Relaxed structures from a DFT study of these cases:
- HfCl4 adsorbed on a full inhibitor layer of aniline (bound by aniline + OH* → C6H6N* + H2O; 4.9 per nm²) on hydroxylated wurtzite ZnO(0001), with 5.6 bridging OH per nm²
- the reaction HfCl4 → HfCl3* + Cl* at a full inhibitor layer of aniline (bound by aniline + OH* → C6H6N* + H2O; 4.9 per nm²) on hydroxylated wurtzite ZnO(0001), with 5.6 bridging OH per nm²
- the reaction O-H* + HfCl4 → O-HfCl3* + HCl at a full inhibitor layer of aniline (bound by aniline + OH* → C6H6N* + H2O; 4.9 per nm²) on hydroxylated wurtzite ZnO(0001), with 5.6 bridging OH per nm²
- the reaction [C6H6N]* + HfCl4 → Cl* + [C6H6N]HfCl3 at a full inhibitor layer of aniline (bound by aniline + OH* → C6H6N* + H2O; 4.9 per nm²) on hydroxylated wurtzite ZnO(0001), with 5.6 bridging OH per nm²
- HfCl4 adsorbed on a full inhibitor layer of aniline (bound by aniline + OH* → C6H6N* + H2O; 4.9 per nm²), less one molecule per cell, on hydroxylated wurtzite ZnO(0001), with 5.6 bridging OH per nm²
- the reaction HfCl4 → HfCl3* + Cl* at a full inhibitor layer of aniline (bound by aniline + OH* → C6H6N* + H2O; 4.9 per nm²), less one molecule per cell, on hydroxylated wurtzite ZnO(0001), with 5.6 bridging OH per nm²
- the reaction [C6H6N]* + HfCl4 → Cl* + [C6H6N]HfCl3 at a full inhibitor layer of aniline (bound by aniline + OH* → C6H6N* + H2O; 4.9 per nm²), less one molecule per cell, on hydroxylated wurtzite ZnO(0001), with 5.6 bridging OH per nm²
- the reaction O-H* + HfCl4 → O-HfCl3* + HCl at a full inhibitor layer of aniline (bound by aniline + OH* → C6H6N* + H2O; 4.9 per nm²), less one molecule per cell, on hydroxylated wurtzite ZnO(0001), with 5.6 bridging OH per nm²

They can include metastable forms and reference structures, such as a clean host or a free molecule. Learned potentials proposed many of the starting structures, and made any amorphous part.

A slab (C42H51N7O65Zn64), relaxed in r2SCAN+rVV10 with the first 72 atoms held:
229
Lattice="12.9027 0 0 -6.4513 11.174 0 0 0 30" pbc="T T F"
H -0.041 1.796 6
H 6.411 1.796 6
H -1.653 4.59 6
H 4.798 4.59 6
H -3.266 7.383 6
H 3.185 7.383 6
H -4.879 10.177 6
H 1.572 10.177 6
O -0.044 1.796 6.964
O 3.194 1.811 6.997
O 6.407 1.796 6.964
O 9.645 1.811 6.997
O -1.657 4.589 6.964
O 1.581 4.605 6.997
O 4.794 4.589 6.964
O 8.033 4.605 6.997
O -3.27 7.383 6.964
O -0.032 7.398 6.997
O 3.182 7.383 6.964
O 6.42 7.398 6.997
O -4.883 10.176 6.964
O -1.644 10.192 6.997
O 1.569 10.176 6.964
O 4.807 10.192 6.997
Zn 4.696 0.817 7.592
Zn 11.148 0.817 7.592
Zn 1.662 0.919 7.625
Zn 8.113 0.919 7.625
Zn 3.084 3.61 7.592
Zn 9.535 3.61 7.592
Zn 0.049 3.712 7.625
Zn 6.5 3.712 7.625
Zn 1.471 6.404 7.592
Zn 7.922 6.404 7.592
Zn -1.564 6.506 7.625
Zn 4.887 6.506 7.625
Zn -0.142 9.197 7.592
Zn 6.309 9.197 7.592
Zn -3.177 9.299 7.625
Zn 3.275 9.299 7.625
O 1.54 0.836 9.559
O 7.991 0.836 9.559
O 4.808 0.884 9.586
O 11.26 0.884 9.586
O -0.073 3.629 9.559
O 6.379 3.629 9.559
O 3.196 3.677 9.586
O 9.647 3.677 9.586
O -1.686 6.423 9.559
O 4.766 6.423 9.559
O 1.583 6.471 9.586
O 8.034 6.471 9.586
O -3.298 9.216 9.559
O 3.153 9.216 9.559
O -0.03 9.264 9.586
O 6.421 9.264 9.586
Zn 3.163 1.796 10.166
Zn 9.615 1.796 10.166
Zn 1.551 4.59 10.166
Zn 8.002 4.59 10.166
Zn -0.062 7.383 10.166
Zn 6.389 7.383 10.166
Zn -1.675 10.177 10.166
Zn 4.776 10.177 10.166
Zn -0.034 1.787 10.272
Zn 6.417 1.787 10.272
Zn -1.647 4.58 10.272
Zn 4.804 4.58 10.272
Zn -3.26 7.374 10.272
Zn 3.191 7.374 10.272
Zn -4.873 10.168 10.272
Zn 1.578 10.168 10.272
O 9.557 1.792 12.103
O -0.03 7.358 12.136
O 4.837 10.22 12.137
O -0.033 1.812 12.229
O 3.167 1.797 12.167
O 6.404 1.793 12.223
O 4.772 4.53 12.208
O -1.674 4.558 12.215
O 1.479 4.616 12.151
O 7.956 4.604 12.158
O -3.271 7.343 12.215
O 3.258 7.386 12.196
O 6.353 7.416 12.151
O 1.595 10.081 12.197
O -4.851 10.197 12.229
O -1.653 10.167 12.193
Zn 8.017 0.787 12.76
Zn 4.773 0.878 12.813
Zn 11.187 0.909 12.754
Zn 9.575 3.639 12.752
Zn 3.086 3.679 12.786
Zn -1.613 6.431 12.811
Zn 1.618 6.48 12.801
Zn 7.945 6.473 12.78
Zn -3.269 9.207 12.819
Zn -0.038 9.187 12.828
Zn 3.274 9.25 12.83
Zn 1.575 0.888 12.901
Zn -0.065 3.657 12.937
Zn 6.392 3.654 12.898
Zn 4.817 6.387 12.865
Zn 6.411 9.265 12.854
O 7.969 0.591 14.669
O 11.017 1.069 14.678
O 9.505 3.617 14.701
O 2.901 3.755 14.727
O 1.816 6.648 14.731
O 7.855 6.564 14.749
O 4.823 0.871 14.841
O 4.843 6.186 14.801
O -1.556 6.436 14.755
O -3.222 9.098 14.802
O -0.073 9.132 14.819
O 3.443 9.322 14.763
O 6.502 9.334 14.82
O 1.591 0.948 14.877
O -0.173 3.644 14.926
O 6.399 3.634 14.883
Zn -1.663 10.15 15.159
Zn 6.538 1.725 15.418
Zn 9.356 1.809 15.423
Zn 8.012 4.698 15.355
Zn -3.263 7.213 15.354
Zn 1.669 9.982 15.428
Zn 4.911 10.434 15.428
Zn -0.182 1.733 15.472
Zn 3.188 1.914 15.478
Zn 4.629 4.373 15.507
Zn -1.855 4.606 15.457
Zn 1.412 4.795 15.459
Zn 0.083 7.285 15.496
Zn 6.268 7.434 15.483
Zn 3.458 7.468 15.458
Zn -4.754 10.186 15.501
O 9.509 5.549 16.564
N 12.293 0.279 16.944
N 7.86 1.858 16.989
N 4.195 2.866 16.988
N 0.577 5.879 16.979
N 4.91 7.921 16.954
H 5.141 8.912 17.038
H -6.099 11.115 17.046
H 5.11 2.44 17.132
H -0.575 3.435 17.166
H 6.901 4.4 17.233
H -4.397 7.96 17.165
N 1.829 9.189 17.183
H -0.455 10.53 17.222
H 7.986 0.891 17.289
N -4.083 10.574 17.299
H 9.595 5.517 17.524
H 1.26 6.472 17.451
H 2.742 8.841 17.458
H 2.434 0.365 17.611
H 1.704 3.665 17.625
H 3.505 5.802 17.801
C -0.942 4.163 17.884
C -0.346 5.433 17.948
H 3.419 10.823 18
C 7.636 2.594 18.172
C 7.16 3.911 18.171
C -4.28 8.336 18.181
C -0.159 10.126 18.193
C 11.856 0.421 18.289
C 3.607 2.896 18.273
C 4.779 7.473 18.288
C 1.053 9.419 18.292
C -4.149 9.722 18.378
C 2.292 3.325 18.473
C 3.988 6.364 18.601
C 10.588 0.034 18.719
H 10.588 2.763 18.769
C -1.879 3.752 18.837
H 0.833 1.207 18.919
C -0.7 6.261 19.023
H 8.512 6.388 19.051
H -0.255 7.246 19.098
H 6.009 9.033 19.121
C -0.141 0.878 19.249
C -4.301 7.449 19.242
H -1.866 10.925 19.178
H 5.338 2.101 19.267
H 6.481 5.584 19.319
C 5.38 8.177 19.34
C -0.949 10.369 19.301
H 8.079 0.937 19.445
C 7.8 1.979 19.421
C 4.322 2.451 19.392
C 6.892 4.585 19.356
C 1.43 8.973 19.576
C 1.727 3.34 19.742
H 2.362 8.427 19.689
C -4.094 10.165 19.715
H 2.455 0.053 19.914
H 0.708 3.687 19.865
C -2.213 4.586 19.891
C 3.795 5.984 19.922
C -1.596 5.834 19.986
C 10.271 0.058 20.076
H 3.172 5.133 20.143
H 2.856 10.866 20.4
C -0.462 0.911 20.593
C 7.562 2.659 20.605
C 7.112 3.974 20.584
H 9.97 4.262 20.632
C -4.24 7.904 20.552
C -0.568 9.918 20.56
C 3.753 2.45 20.655
C 5.178 7.798 20.658
C 0.631 9.223 20.683
C 2.451 2.901 20.845
H -1.833 6.5 20.806
C -4.147 9.274 20.773
C 11.188 0.491 21.02
C 4.38 6.7 20.958
H 0.278 1.257 21.305
H 8.621 7.204 21.379
H 5.65 8.374 21.445
H -1.2 10.101 21.42
H 4.343 2.099 21.495
H 7.705 2.14 21.547
H 6.892 4.507 21.501
H 0.954 8.859 21.653
H 2.01 2.923 21.834
H -4.111 9.659 21.787
H 4.213 6.4 21.986
H 10.931 0.49 22.072

A slab (C42Cl3H50HfN7O65Zn64), relaxed in r2SCAN+rVV10 with the first 72 atoms held:
232
Lattice="12.9027 0 0 -6.4513 11.174 0 0 0 32.5" pbc="T T F"
H -0.041 1.796 6
H 6.411 1.796 6
H -1.653 4.59 6
H 4.798 4.59 6
H -3.266 7.383 6
H 3.185 7.383 6
H -4.879 10.177 6
H 1.572 10.177 6
O -0.044 1.796 6.964
O 3.194 1.811 6.997
O 6.407 1.796 6.964
O 9.645 1.811 6.997
O -1.657 4.589 6.964
O 1.581 4.605 6.997
O 4.794 4.589 6.964
O 8.033 4.605 6.997
O -3.27 7.383 6.964
O -0.032 7.398 6.997
O 3.182 7.383 6.964
O 6.42 7.398 6.997
O -4.883 10.176 6.964
O -1.644 10.192 6.997
O 1.569 10.176 6.964
O 4.807 10.192 6.997
Zn 4.696 0.817 7.592
Zn 11.148 0.817 7.592
Zn 1.662 0.919 7.625
Zn 8.113 0.919 7.625
Zn 3.084 3.61 7.592
Zn 9.535 3.61 7.592
Zn 0.049 3.712 7.625
Zn 6.5 3.712 7.625
Zn 1.471 6.404 7.592
Zn 7.922 6.404 7.592
Zn -1.564 6.506 7.625
Zn 4.887 6.506 7.625
Zn -0.142 9.197 7.592
Zn 6.309 9.197 7.592
Zn -3.177 9.299 7.625
Zn 3.275 9.299 7.625
O 1.54 0.836 9.559
O 7.991 0.836 9.559
O 4.808 0.884 9.586
O 11.26 0.884 9.586
O -0.073 3.629 9.559
O 6.379 3.629 9.559
O 3.196 3.677 9.586
O 9.647 3.677 9.586
O -1.686 6.423 9.559
O 4.766 6.423 9.559
O 1.583 6.471 9.586
O 8.034 6.471 9.586
O -3.298 9.216 9.559
O 3.153 9.216 9.559
O -0.03 9.264 9.586
O 6.421 9.264 9.586
Zn 3.163 1.796 10.166
Zn 9.615 1.796 10.166
Zn 1.551 4.59 10.166
Zn 8.002 4.59 10.166
Zn -0.062 7.383 10.166
Zn 6.389 7.383 10.166
Zn -1.675 10.177 10.166
Zn 4.776 10.177 10.166
Zn -0.034 1.787 10.272
Zn 6.417 1.787 10.272
Zn -1.647 4.58 10.272
Zn 4.804 4.58 10.272
Zn -3.26 7.374 10.272
Zn 3.191 7.374 10.272
Zn -4.873 10.168 10.272
Zn 1.578 10.168 10.272
O 9.543 1.796 12.139
O 1.497 4.643 12.132
O -0.041 7.37 12.129
O 4.835 10.184 12.129
O 0.02 1.803 12.21
O 3.155 1.785 12.161
O 6.404 1.832 12.227
O -1.665 4.529 12.243
O 4.793 4.533 12.211
O 7.936 4.615 12.174
O -3.303 7.333 12.224
O 3.266 7.411 12.199
O 6.376 7.367 12.176
O 1.582 10.125 12.215
O -4.885 10.165 12.214
O -1.644 10.173 12.187
Zn 11.231 0.891 12.628
Zn 3.107 3.681 12.736
Zn 9.53 3.67 12.735
Zn -1.631 6.447 12.748
Zn 7.96 0.807 12.809
Zn 4.781 0.898 12.797
Zn 1.62 6.504 12.78
Zn -3.276 9.219 12.776
Zn -0.033 9.191 12.83
Zn 1.594 0.83 12.903
Zn 0.002 3.637 12.884
Zn 4.807 6.383 12.885
Zn 7.945 6.447 12.915
Zn 6.4 9.215 12.858
Zn 3.25 9.268 12.854
Zn 6.394 3.672 12.987
O 11.17 1.073 14.544
O 2.883 3.752 14.654
O -1.609 6.392 14.702
O 1.767 6.715 14.691
O -3.231 9.18 14.741
O 7.95 0.736 14.785
O 4.821 0.896 14.796
O 9.49 3.68 14.761
O 4.784 6.183 14.828
O -0.063 9.144 14.83
O 6.437 9.238 14.829
O 3.365 9.425 14.786
O 1.612 0.791 14.88
O -0.062 3.622 14.902
O 7.92 6.509 14.916
Zn 9.5 1.79 15.047
O 6.384 3.661 14.971
Zn -1.747 4.534 15.088
Zn -1.646 10.189 15.073
Zn 3.123 1.88 15.383
Zn 1.483 4.843 15.438
Zn -3.256 7.305 15.36
Zn 4.933 10.455 15.379
Zn -0.072 1.73 15.461
Zn 4.569 4.347 15.546
Zn -0.006 7.287 15.522
Zn 6.202 7.37 15.539
Zn 3.379 7.531 15.453
Zn 1.605 10.06 15.514
Zn 6.472 1.78 15.619
Zn -4.805 10.04 15.582
Zn 7.958 4.629 15.716
N 12.31 0.372 16.874
N 3.993 2.789 16.918
H 4.977 8.944 16.924
H 4.871 2.282 17.024
N 0.763 5.999 16.958
N 4.707 7.96 16.958
H -6.164 11.09 17.131
H -0.994 3.984 17.178
H 7.744 7.43 17.165
H 1.516 6.624 17.25
N 1.79 9.534 17.349
H 9.685 0.776 17.376
O 8.767 4.943 17.408
Cl -2.277 7.442 17.426
H -0.87 9.814 17.355
N 6.964 1.641 17.497
N -4.539 10.002 17.526
H 7.315 0.706 17.683
H 2.752 9.431 17.65
H 6.134 4.17 17.887
H -4.187 10.859 17.947
H 3.585 5.775 18.033
C 11.717 0.736 18.102
C -0.804 4.534 18.097
C 0.117 5.579 18.118
C 10.341 0.892 18.239
C 3.348 2.542 18.158
H 2.1 4.276 18.156
C 7.661 7.777 18.19
C 4.421 7.736 18.317
C -0.421 9.736 18.345
C 0.969 9.581 18.449
H 4.44 0.721 18.466
C -4.912 9.113 18.491
C 6.59 2.225 18.687
C 2.4 3.395 18.706
C 3.797 6.566 18.75
C 6.119 3.544 18.776
C 3.713 1.404 18.889
H 6.867 5.899 18.872
Hf 9.421 5.693 19.016
H 5.211 9.627 18.966
H 0.692 0.847 19.125
C -0.384 0.881 19.238
H 10.84 3.233 19.245
C 7.224 6.879 19.176
C -1.404 4.091 19.277
C 0.394 6.194 19.346
C 4.725 8.71 19.275
H -2.304 9.772 19.337
H 1.056 7.05 19.367
C 9.783 1.102 19.492
C -1.23 9.727 19.465
H 8.722 1.245 19.587
C 1.495 9.472 19.751
H 6.96 0.469 19.864
C 6.615 1.489 19.893
H 2.562 9.393 19.86
C -4.989 9.461 19.866
C 1.914 3.17 19.989
C 5.637 4.043 19.971
H 5.285 5.06 20.009
C 3.488 6.384 20.093
C 3.259 1.209 20.182
H -4.707 10.463 20.158
H 1.2 3.859 20.409
H 3.012 5.461 20.399
C 11.956 1.052 20.493
C -1.066 4.67 20.5
C -0.165 5.732 20.518
C 7.161 7.259 20.511
C 10.577 1.147 20.63
C 4.452 8.507 20.616
C 2.361 2.102 20.749
Cl 8.696 4.172 20.679
C -0.692 9.612 20.742
H 3.648 0.375 20.754
Cl -2.703 7.243 20.754
C 7.516 8.568 20.835
C 0.685 9.485 20.873
C 3.818 7.344 21.039
C 6.163 2.006 21.089
C 5.638 3.29 21.137
H 6.864 6.545 21.267
H 4.72 9.28 21.327
H -0.298 1.132 21.358
H -1.532 4.316 21.408
H 0.075 6.226 21.451
H 10.119 1.3 21.6
H -1.34 9.586 21.607
H 2.022 1.973 21.77
H 7.499 8.887 21.87
H 1.141 9.403 21.854
H 6.194 1.383 21.976
H 5.263 3.712 22.062
H 3.587 7.186 22.085

A slab (C42Cl4H51HfN7O65Zn64), relaxed in r2SCAN+rVV10 with the first 72 atoms held:
234
Lattice="12.9027 0 0 -6.4513 11.174 0 0 0 32.5" pbc="T T F"
H -0.041 1.796 6
H 6.411 1.796 6
H -1.653 4.59 6
H 4.798 4.59 6
H -3.266 7.383 6
H 3.185 7.383 6
H -4.879 10.177 6
H 1.572 10.177 6
O -0.044 1.796 6.964
O 3.194 1.811 6.997
O 6.407 1.796 6.964
O 9.645 1.811 6.997
O -1.657 4.589 6.964
O 1.581 4.605 6.997
O 4.794 4.589 6.964
O 8.033 4.605 6.997
O -3.27 7.383 6.964
O -0.032 7.398 6.997
O 3.182 7.383 6.964
O 6.42 7.398 6.997
O -4.883 10.176 6.964
O -1.644 10.192 6.997
O 1.569 10.176 6.964
O 4.807 10.192 6.997
Zn 4.696 0.817 7.592
Zn 11.148 0.817 7.592
Zn 1.662 0.919 7.625
Zn 8.113 0.919 7.625
Zn 3.084 3.61 7.592
Zn 9.535 3.61 7.592
Zn 0.049 3.712 7.625
Zn 6.5 3.712 7.625
Zn 1.471 6.404 7.592
Zn 7.922 6.404 7.592
Zn -1.564 6.506 7.625
Zn 4.887 6.506 7.625
Zn -0.142 9.197 7.592
Zn 6.309 9.197 7.592
Zn -3.177 9.299 7.625
Zn 3.275 9.299 7.625
O 1.54 0.836 9.559
O 7.991 0.836 9.559
O 4.808 0.884 9.586
O 11.26 0.884 9.586
O -0.073 3.629 9.559
O 6.379 3.629 9.559
O 3.196 3.677 9.586
O 9.647 3.677 9.586
O -1.686 6.423 9.559
O 4.766 6.423 9.559
O 1.583 6.471 9.586
O 8.034 6.471 9.586
O -3.298 9.216 9.559
O 3.153 9.216 9.559
O -0.03 9.264 9.586
O 6.421 9.264 9.586
Zn 3.163 1.796 10.166
Zn 9.615 1.796 10.166
Zn 1.551 4.59 10.166
Zn 8.002 4.59 10.166
Zn -0.062 7.383 10.166
Zn 6.389 7.383 10.166
Zn -1.675 10.177 10.166
Zn 4.776 10.177 10.166
Zn -0.034 1.787 10.272
Zn 6.417 1.787 10.272
Zn -1.647 4.58 10.272
Zn 4.804 4.58 10.272
Zn -3.26 7.374 10.272
Zn 3.191 7.374 10.272
Zn -4.873 10.168 10.272
Zn 1.578 10.168 10.272
O 9.536 1.804 12.119
O -0.03 7.317 12.138
O 6.415 7.423 12.123
O 4.809 10.209 12.147
O -0.056 1.796 12.217
O 3.164 1.793 12.17
O 6.4 1.763 12.219
O 4.777 4.543 12.235
O -1.669 4.581 12.235
O 1.52 4.627 12.163
O 7.987 4.601 12.157
O -3.24 7.355 12.213
O 3.227 7.392 12.21
O 1.585 10.096 12.188
O -4.89 10.211 12.212
O -1.66 10.178 12.159
Zn 8.013 0.776 12.815
Zn 4.764 0.861 12.839
Zn 11.163 0.902 12.763
Zn 6.431 3.621 12.81
Zn 9.598 3.643 12.785
Zn 3.082 3.652 12.793
Zn 4.852 6.46 12.784
Zn 7.992 6.479 12.8
Zn -3.285 9.233 12.765
Zn -0.051 9.169 12.771
Zn 1.562 0.889 12.885
Zn -0.04 3.655 12.869
Zn -1.61 6.46 12.916
Zn 1.597 6.489 12.902
Zn 3.236 9.262 12.855
Zn 6.394 9.255 12.851
O 7.946 0.578 14.729
O 10.965 1.065 14.689
O 4.978 6.335 14.717
O 7.955 6.502 14.748
O -0.099 9.088 14.708
O -3.311 9.244 14.716
O 4.795 0.844 14.848
O -0.082 3.58 14.838
O 6.408 3.594 14.817
O 3.013 3.711 14.796
O 9.542 3.659 14.777
O 1.81 6.596 14.842
O 3.339 9.34 14.799
O 6.444 9.297 14.808
O 1.549 0.948 14.858
O -1.623 6.427 14.876
Zn 4.721 4.493 15.054
Zn -1.643 10.092 15.138
Zn -1.719 4.565 15.306
Zn 7.971 4.673 15.309
Zn -3.298 7.38 15.444
Zn 3.5 7.466 15.406
Zn -4.85 10.228 15.422
Zn 4.867 10.392 15.409
Zn -0.219 1.68 15.453
Zn 6.459 1.686 15.478
Zn 9.312 1.823 15.463
Zn 1.457 4.71 15.528
Zn 1.548 9.94 15.471
Zn 3.142 1.855 15.581
Zn 6.421 7.461 15.676
Zn 0.118 7.34 15.808
N 12.257 0.19 16.929
H -0.775 3.208 16.877
N 7.755 1.915 17.002
N 4.792 7.873 16.984
N 0.572 5.556 17.094
O 8.133 7.867 17.077
H -4.698 8.847 17.053
N 1.347 8.823 17.108
H -6.11 11.14 17.095
H 2.981 0.015 17.234
H 6.273 4.198 17.224
H 2.2 8.281 17.24
H 4.97 8.859 17.178
H 7.977 0.973 17.327
N 3.872 2.127 17.337
H 3.428 5.607 17.323
Cl -1.818 8.264 17.294
Cl 9.192 5.316 17.42
N -4.246 10.539 17.384
H 4.87 1.987 17.461
H 1.237 6.107 17.632
H 3.293 10.612 17.61
H 1.296 2.639 17.771
C -1.019 3.791 17.758
H -0.213 10.924 17.837
C -0.321 4.982 18.011
C 11.676 0.192 18.216
C 7.419 2.633 18.182
C 6.627 3.787 18.168
C 4.433 7.297 18.216
C 3.684 6.117 18.254
H 10.448 2.347 18.423
C 0.949 9.198 18.405
C 3.912 10.954 18.441
C 3.294 2.455 18.538
C 1.921 2.684 18.66
C 10.989 3.248 18.676
H 6.942 8.924 18.74
C -4.258 10.258 18.715
C 0.164 10.325 18.666
Hf -3.714 7.404 18.854
H 3.93 0.245 19.141
H 0.558 0.861 19.171
C -0.562 5.592 19.249
C 12.442 0.552 19.327
C 6.264 4.401 19.35
H 5.677 5.302 19.319
H 1.964 7.56 19.335
C -5.153 9.334 19.332
C 7.833 2.158 19.422
H 2.601 4.728 19.446
C 4.721 7.916 19.441
H 5.212 8.877 19.447
H 8.466 1.29 19.452
C 3.233 5.597 19.457
H -0.06 6.522 19.483
C 1.361 8.437 19.508
C -3.338 10.882 19.589
H 5.103 2.271 19.659
C 4.051 2.498 19.724
C 3.408 10.903 19.735
C 1.343 2.931 19.9
C -2.112 3.851 19.903
H 2.405 10.556 19.898
H 0.276 3.081 19.962
C -0.118 10.704 19.973
H 5.76 0.426 20.153
C -1.418 5.022 20.182
Cl -2.117 8.102 20.448
C 11.93 0.526 20.61
C 7.43 2.747 20.613
H 10.096 3.43 20.617
C 6.629 3.869 20.582
Cl 8.125 6.303 20.598
C 4.311 7.364 20.645
C 3.561 6.198 20.665
C -5.319 9.34 20.743
C 10.624 0.108 20.827
C 1.068 8.81 20.809
C -3.49 10.838 20.949
C 3.479 2.762 20.95
C 2.107 2.972 21.058
H -1.555 5.518 21.134
C 0.347 9.97 21.056
H 6.811 8.71 21.16
H -0.338 0.832 21.434
H 6.299 4.35 21.493
C -4.517 10.098 21.55
H 3.673 0.194 21.57
H 7.75 2.311 21.554
H 3.205 5.77 21.593
H 4.546 7.884 21.568
H 1.426 8.194 21.626
H 10.203 0.064 21.824
H 4.112 2.788 21.832
H 1.641 3.172 22.015
H 0.117 10.282 22.067
H -4.637 10.085 22.625

A slab (C36Cl4H46HfN6O66Zn64), relaxed in r2SCAN+rVV10 with the first 72 atoms held:
223
Lattice="12.9027 0 0 -6.4513 11.174 0 0 0 32.5" pbc="T T F"
H -0.041 1.796 6
H 6.411 1.796 6
H -1.653 4.59 6
H 4.798 4.59 6
H -3.266 7.383 6
H 3.185 7.383 6
H -4.879 10.177 6
H 1.572 10.177 6
O -0.044 1.796 6.964
O 3.194 1.811 6.997
O 6.407 1.796 6.964
O 9.645 1.811 6.997
O -1.657 4.589 6.964
O 1.581 4.605 6.997
O 4.794 4.589 6.964
O 8.033 4.605 6.997
O -3.27 7.383 6.964
O -0.032 7.398 6.997
O 3.182 7.383 6.964
O 6.42 7.398 6.997
O -4.883 10.176 6.964
O -1.644 10.192 6.997
O 1.569 10.176 6.964
O 4.807 10.192 6.997
Zn 4.696 0.817 7.592
Zn 11.148 0.817 7.592
Zn 1.662 0.919 7.625
Zn 8.113 0.919 7.625
Zn 3.084 3.61 7.592
Zn 9.535 3.61 7.592
Zn 0.049 3.712 7.625
Zn 6.5 3.712 7.625
Zn 1.471 6.404 7.592
Zn 7.922 6.404 7.592
Zn -1.564 6.506 7.625
Zn 4.887 6.506 7.625
Zn -0.142 9.197 7.592
Zn 6.309 9.197 7.592
Zn -3.177 9.299 7.625
Zn 3.275 9.299 7.625
O 1.54 0.836 9.559
O 7.991 0.836 9.559
O 4.808 0.884 9.586
O 11.26 0.884 9.586
O -0.073 3.629 9.559
O 6.379 3.629 9.559
O 3.196 3.677 9.586
O 9.647 3.677 9.586
O -1.686 6.423 9.559
O 4.766 6.423 9.559
O 1.583 6.471 9.586
O 8.034 6.471 9.586
O -3.298 9.216 9.559
O 3.153 9.216 9.559
O -0.03 9.264 9.586
O 6.421 9.264 9.586
Zn 3.163 1.796 10.166
Zn 9.615 1.796 10.166
Zn 1.551 4.59 10.166
Zn 8.002 4.59 10.166
Zn -0.062 7.383 10.166
Zn 6.389 7.383 10.166
Zn -1.675 10.177 10.166
Zn 4.776 10.177 10.166
Zn -0.034 1.787 10.272
Zn 6.417 1.787 10.272
Zn -1.647 4.58 10.272
Zn 4.804 4.58 10.272
Zn -3.26 7.374 10.272
Zn 3.191 7.374 10.272
Zn -4.873 10.168 10.272
Zn 1.578 10.168 10.272
O 9.559 1.809 12.091
O -0.039 7.348 12.139
O 6.344 7.414 12.148
O 4.832 10.213 12.135
O -0.015 1.816 12.226
O 3.182 1.788 12.169
O 6.401 1.801 12.216
O 4.775 4.525 12.211
O -1.675 4.567 12.216
O 1.488 4.608 12.151
O 7.951 4.61 12.161
O -3.285 7.363 12.228
O 3.254 7.385 12.197
O -1.663 10.147 12.206
O 1.588 10.083 12.19
O -4.859 10.188 12.235
Zn 8.02 0.799 12.735
Zn 11.191 0.914 12.706
Zn 4.789 0.863 12.814
Zn 9.571 3.649 12.756
Zn 3.092 3.67 12.792
Zn -1.634 6.439 12.816
Zn 1.616 6.472 12.786
Zn 7.934 6.477 12.792
Zn -0.033 9.181 12.819
Zn 3.262 9.252 12.826
Zn 1.589 0.879 12.898
Zn -0.066 3.664 12.932
Zn 6.396 3.652 12.913
Zn 4.814 6.383 12.865
Zn -3.286 9.217 12.879
Zn 6.404 9.256 12.862
O 7.993 0.617 14.628
O 11.026 1.092 14.615
O 9.5 3.637 14.702
O 2.912 3.732 14.737
O 1.806 6.629 14.718
O 4.875 0.83 14.833
O 4.821 6.175 14.799
O -1.602 6.451 14.767
O 7.817 6.578 14.758
O -0.033 9.102 14.818
O 3.404 9.328 14.761
O 6.453 9.318 14.832
O 1.629 0.944 14.873
O 6.409 3.623 14.908
O -0.172 3.661 14.919
O -3.259 9.147 14.893
Zn -1.623 10.108 15.165
Zn -0.156 1.729 15.404
Zn 6.587 1.711 15.442
Zn 9.394 1.813 15.415
Zn 3.252 1.877 15.447
Zn 7.996 4.708 15.373
Zn -3.312 7.234 15.382
Zn 3.42 7.469 15.444
Zn 1.66 10.017 15.432
Zn 4.891 10.461 15.355
Zn 4.637 4.361 15.512
Zn -1.868 4.607 15.456
Zn 1.43 4.776 15.466
Zn 0.066 7.247 15.463
Zn 6.211 7.435 15.509
Zn -4.845 10.226 15.591
O 9.456 5.56 16.574
O 12.13 0.434 16.813
N 7.969 1.772 16.987
N 4.273 2.807 16.962
N 0.585 5.873 16.968
N 4.772 7.895 16.955
H 5.216 2.457 17.123
H 8.141 7.97 17.078
H 4.976 8.889 17.067
H -0.597 10.711 17.129
H 8.144 0.784 17.198
H -0.38 3.373 17.238
H 12.875 0.039 17.302
N 1.845 9.695 17.322
H 1.685 3.238 17.442
H 6.86 4.192 17.46
H 9.522 5.565 17.536
H 1.247 6.445 17.493
N -4.617 10.554 17.485
H 3.578 5.58 17.615
H 2.725 9.331 17.665
C -0.885 4.112 17.845
H 1.968 0.314 17.86
C -0.421 5.44 17.855
C 8.114 8.246 18.132
C -0.415 10.163 18.058
C 7.778 2.398 18.235
C 3.611 2.654 18.198
C 2.235 2.889 18.312
C 4.515 7.417 18.257
C 0.875 9.636 18.286
C 7.171 3.655 18.355
C 3.862 6.197 18.469
C -4.718 9.609 18.47
H 10.696 2.655 18.691
C -1.89 3.692 18.71
H 7.955 6.225 18.785
C -1.011 6.334 18.756
H -0.68 7.366 18.772
H -2.377 10.535 18.807
C -1.405 10.117 19.028
C 8.009 7.26 19.094
H 5.375 9.13 19.236
H 5.343 1.947 19.261
C 4.29 2.187 19.331
H 8.577 0.744 19.355
C 8.107 1.72 19.421
C 4.851 8.189 19.377
C 1.572 2.69 19.516
H 0.507 2.871 19.571
C 6.847 4.182 19.601
C -2.457 4.589 19.611
C -2.003 5.913 19.624
C 1.117 9.084 19.563
H 6.311 5.121 19.661
C 3.554 5.766 19.754
H 2.1 8.674 19.778
C -4.763 9.923 19.845
H 3.041 4.824 19.892
H -4.709 10.964 20.143
H 9.616 4.279 20.237
H -2.443 6.631 20.306
C -1.148 9.562 20.277
C 7.974 7.583 20.446
C 3.628 2.003 20.534
C 0.128 9.063 20.534
C 2.266 2.26 20.641
C 7.799 2.257 20.663
C 4.547 7.753 20.658
C 7.159 3.49 20.763
C -4.863 8.927 20.804
C 3.896 6.54 20.857
H -1.928 9.526 21.028
H 7.883 6.807 21.195
H 4.187 1.638 21.389
H 4.827 8.369 21.504
H 0.355 8.627 21.502
H 8.049 1.696 21.556
Cl 11.434 1.887 21.611
H 1.747 2.103 21.578
H 6.89 3.897 21.73
Cl 0.502 5.263 21.766
H 3.65 6.201 21.856
H -4.894 9.208 21.852
Hf -1.229 3.978 22.585
Cl 9.71 5.142 22.986
Cl -0.503 3.454 24.704
